Crystal  Symmetry  Case  Functional  Remark  Result  lab value
MgAl2Se4  I-4, tetragonal  Sb substituting for Se, 1 of 20 replaced  r2SCAN meta-GGA  -  a-axis lattice constant 5.802 Å; length of lattice vector c 10.82 Å; mean distance between the dopant and its 3 nearest neighbours 2.668 Å; atomic volume change ΔΩ/Ω_0 1.698 %  -
Ti6CO2  P-31m, trigonal  N substituting for O, 1 of 6 replaced  r2SCAN meta-GGA  -  a-axis lattice constant 5.195 Å; length of lattice vector c 4.793 Å; mean distance between the dopant and its 6 nearest neighbours 2.096 Å; atomic volume change ΔΩ/Ω_0 0.107 %  -
CoCu4Al2  R-3m, rhombohedral  -  r2SCAN meta-GGA  -  a-axis lattice constant 2.640 Å; length of lattice vector c 42.53 Å  -
Ru4Co9Cu  P3m1, trigonal  -  DFT (PBEsol)  -  a-axis lattice constant 2.563 Å; length of lattice vector c 28.03 Å  -
Ba2ZnAs2  C2/c, monoclinic  Au substituting for Zn, 1 of 6 replaced  DFT (PBEsol)  -  a-axis lattice constant 9.433 Å; b 13.39 Å; length of lattice vector c 6.508 Å; mean distance between the dopant and its 4 nearest neighbours 2.674 Å; atomic volume change ΔΩ/Ω_0 0.584 %  -
MgHg2Zn2Se5  I-4m2, tetragonal  Be substituting for Mg, 1 of 5 replaced  HSE06 hybrid DFT  -  a-axis lattice constant 4.171 Å; length of lattice vector c 29.57 Å; mean distance between the dopant and its 4 nearest neighbours 2.266 Å; atomic volume change ΔΩ/Ω_0 -1.751 %  -
Sn5S6  C2/m, monoclinic  -  r2SCAN meta-GGA  -  a-axis lattice constant 7.564 Å; b 11.26 Å; length of lattice vector c 7.099 Å; ρ 4.432 g/cc; nearest-neighbor distance averaged over all atoms 2.613 Å; β angle of the conventional unit cell 103.0 degrees  -
MnFe6Ga  P-6m2, hexagonal  -  DFT (PBEsol)  doubtful  a-axis lattice constant 4.992 Å; length of lattice vector c 4.006 Å; ρ 8.828 g/cc; nearest-neighbor distance averaged over all atoms 2.435 Å; mean Fe–neighbor distance (12 nearest neighbors) 2.478 Å  -
chalcopyrite zinc germanium arsenide  -  -  r2SCAN meta-GGA  -  a-axis lattice constant 5.673 Å; length of lattice vector c 11.20 Å  a = 5.672, c = 11.153 Å (chalcopyrite, 298 K)
Au2In2SnSb  P-4m2, tetragonal  Ge substituting for Sb, 1 of 4 replaced  r2SCAN meta-GGA  -  a-axis lattice constant 4.695 Å; length of lattice vector c 6.658 Å; mean distance between the dopant and its 4 nearest neighbours 2.834 Å; atomic volume change ΔΩ/Ω_0 -1.591 %  -
ScCu4P2  P42/mnm, tetragonal  -  r2SCAN meta-GGA  -  a-axis lattice constant 7.084 Å; length of lattice vector c 3.698 Å  -
K2Ag2GeS4  Fddd, orthorhombic  Ba substituting for K, 1 of 8 replaced  r2SCAN meta-GGA  -  a-axis lattice constant 6.325 Å; b 13.33 Å; length of lattice vector c 21.39 Å; mean distance between the dopant and its 17 nearest neighbours 3.760 Å; atomic volume change ΔΩ/Ω_0 0.284 %  -
Ti2HfMoC4  C2/m, monoclinic  -  r2SCAN meta-GGA  -  a-axis lattice constant 10.33 Å; b 3.120 Å; length of lattice vector c 5.401 Å; ρ 8.106 g/cc; nearest-neighbor distance averaged over all atoms 2.177 Å; β angle of the conventional unit cell 100.2 degrees  -
HfZrSn  Pnma  -  r2SCAN meta-GGA  -  a-axis lattice constant 5.940 Å; b 4.843 Å; length of lattice vector c 9.138 Å  -
As2SSe2  R-3m  -  r2SCAN+D3(BJ)  -  a-axis lattice constant 3.710 Å; length of lattice vector c 27.66 Å  -
TaMnB4  P6/mmm, hexagonal  Cr substituting for Mn, 1 of 8 replaced  DFT (PBEsol)  -  a-axis lattice constant 3.046 Å; length of lattice vector c 6.136 Å; mean distance between the dopant and its 12 nearest neighbours 2.266 Å; atomic volume change ΔΩ/Ω_0 0.210 %  -
TaWMoP3  R3, rhombohedral  Hf substituting for W, 1 of 4 replaced  r2SCAN meta-GGA  -  a-axis lattice constant 5.690 Å; length of lattice vector c 9.722 Å; mean distance between the dopant and its 6 nearest neighbours 2.547 Å; atomic volume change ΔΩ/Ω_0 1.835 %  -
RuNi4Al5  P4/m, tetragonal  -  r2SCAN meta-GGA  -  a-axis lattice constant 6.416 Å; length of lattice vector c 2.937 Å  -
Sc3TlB  R-3m  Se substituting for B, 1 in 7  r2SCAN meta-GGA  -  a-axis lattice constant 6.667 Å; length of lattice vector c 8.164 Å; mean distance between the dopant and its 6 nearest neighbours 2.545 Å; atomic volume change ΔΩ/Ω_0 2.596 %  -
Nb3Si2  P4/mbm, tetragonal  Rh substituting for Si, 1 of 12 replaced  r2SCAN meta-GGA  -  a-axis lattice constant 6.747 Å; length of lattice vector c 3.509 Å; mean distance between the dopant and its 9 nearest neighbours 2.671 Å; atomic volume change ΔΩ/Ω_0 0.550 %  -
UOs2Si2  Fmmm, orthorhombic  Bi substituting for Si, 1 of 16 replaced  DFT (PBEsol)  -  a-axis lattice constant 5.835 Å; b 5.846 Å; length of lattice vector c 9.643 Å; mean distance between the dopant and its 5 nearest neighbours 2.631 Å; atomic volume change ΔΩ/Ω_0 2.118 %  -
CaMnIn4S8  R3m, rhombohedral  Ti substituting for In (4-fold site), 1 of 8 replaced  r2SCAN meta-GGA  not the ground state  a-axis lattice constant 7.759 Å; length of lattice vector c 18.76 Å; mean distance between the dopant and its 4 nearest neighbours 2.423 Å; atomic volume change ΔΩ/Ω_0 -1.252 %  -
L12 TiPd3  -  W substituting for Ti, 1 of 8 replaced  r2SCAN meta-GGA  -  a-axis lattice constant 3.896 Å; mean distance between the dopant and its 12 nearest neighbours 2.745 Å; atomic volume change ΔΩ/Ω_0 0.212 %  -
K2InCl3  Immm, orthorhombic  -  HSE06 hybrid DFT  -  a-axis lattice constant 4.512 Å; b 6.371 Å; length of lattice vector c 13.60 Å; ρ 2.543 g/cc; nearest-neighbor distance averaged over all atoms 3.174 Å; mean In–neighbor distance (6 nearest neighbors) 3.221 Å  -
Co2PdAl3  P4/mmm, tetragonal  -  r2SCAN meta-GGA  -  a-axis lattice constant 2.806 Å; length of lattice vector c 9.346 Å  -
Ga2AlAsSb2  Cm, monoclinic  -  r2SCAN meta-GGA  -  a-axis lattice constant 14.04 Å; b 4.242 Å; length of lattice vector c 5.983 Å  -
Nb3Co8Pt  P3m1, trigonal  Hf substituting for Nb (next to 12 Co, 1 Nb and 3 Pt), 1 of 9 replaced  DFT (PBEsol)  not the ground state  a-axis lattice constant 4.679 Å; length of lattice vector c 7.666 Å; mean distance between the dopant and its 16 nearest neighbours 2.793 Å; atomic volume change ΔΩ/Ω_0 0.559 %  -
Hf3Zr3NbN8  R-3m, rhombohedral  vanadium substituting for Zr, 1 of 6 replaced  DFT (PBEsol)  -  a-axis lattice constant 6.314 Å; length of lattice vector c 15.41 Å; mean distance between the dopant and its 6 nearest neighbours 2.207 Å; atomic volume change ΔΩ/Ω_0 -1.677 %  -
TaCoAl2  P4/mmm, tetragonal  -  r2SCAN meta-GGA  -  a-axis lattice constant 2.841 Å; length of lattice vector c 6.851 Å; ρ 8.828 g/cc; nearest-neighbor distance averaged over all atoms 2.545 Å; closest atom–atom distance 2.447 Å  -
Al4Zr2C5  R-3m, rhombohedral  Hg substituting for Al (site 1 of 2), dopant: Hg, 25%  r2SCAN meta-GGA  -  a-axis lattice constant 3.345 Å; length of lattice vector c 44.30 Å; mean distance between the dopant and its 4 nearest neighbours 2.280 Å; atomic volume change ΔΩ/Ω_0 8.266 %  -
monoclinic AlNbO4  C2/m  Ir substituting for Nb, 25% Ir  HSE06 hybrid DFT  -  a-axis lattice constant 12.09 Å; b 3.785 Å; length of lattice vector c 6.389 Å; mean distance between the dopant and its 6 nearest neighbours 1.956 Å; atomic volume change ΔΩ/Ω_0 -0.432 %  -
Mo4S7Te  P3m1  Re substituting for Mo (site 4 of 4), 1 in 12  r2SCAN+D3(BJ)  -  a-axis lattice constant 3.201 Å; length of lattice vector c 25.16 Å; mean distance between the dopant and its 6 nearest neighbours 2.534 Å; atomic volume change ΔΩ/Ω_0 -0.500 %  -